Crystal  Space group  System  experimental value  Method  Remark  Result
MgS2O7  P-1  Sb substituting for Mg (site 1 of 2), 25% Sb  -  DFT-HSE06  -  calculated widest DOS gap near the Fermi level EF 2.734 eV; calculated E_gap (HOMO-LUMO) 2.324 eV; total spin moment per cell 1 Bohr magnetons
orthorhombic ordered Mg0.75Cd0.125Zn0.125O  Cmmm  Ca replacing Mg (Ca(Mg)) (site 2 of 2), 1 out of 12  -  DFT-PBEsol  -  calculated widest DOS gap near the Fermi level EF 1.857 eV; calculated E_gap (HOMO-LUMO) 1.857 eV
orthorhombic NaPdPS4  Fmmm  neutral Pd self-interstitial (Pd(i)), 28-atom simulation cell  -  TASK  -  calculated widest DOS gap near the Fermi level EF 1.488 eV; calculated E_gap (HOMO-LUMO) 0.133 eV
monoclinic ordered ZnS0.25Se0.5Te0.25  Cm  As replacing S (As(S)), 1 out of 4  -  DFT-PBEsol  -  calculated widest DOS gap near the Fermi level EF 0.935 eV; calculated E_gap (HOMO-LUMO) 0.000 eV
CaAgAsO4  I-4  neutral F interstitial, 28-atom cell  -  GW (G₀W₀@r2SCAN)  doubtful  calculated widest DOS gap near the Fermi level EF 2.370 eV
orthorhombic divanadium pentoxide (V2O5)  Fdd2  neutral H interstitial (H(i)), 28-atom simulation cell  undoped V2O5 (Pmmn): band gap = 2.2 eV (indirect)  HSEsol  -  calculated widest DOS gap near the Fermi level EF 2.380 eV; calculated E_gap (HOMO-LUMO) 1.930 eV; total spin moment per cell 1 Bohr magnetons; maximum local spin moment 0.744 Bohr magnetons
orthorhombic ordered MoS0.5Se1.5  Pmm2  Fe replacing Mo (Fe(Mo)) (site 3 of 4), 1 out of 8  -  RS-DDH  doubtful  calculated widest DOS gap near the Fermi level EF 0.229 eV; calculated E_gap (HOMO-LUMO) 0.229 eV
rhombohedral ordered In0.5Al0.5As0.5Sb0.5  R3m  -  -  DFT-HSE06  -  calculated widest DOS gap near the Fermi level EF 0.729 eV; calculated E_gap (HOMO-LUMO) 0.729 eV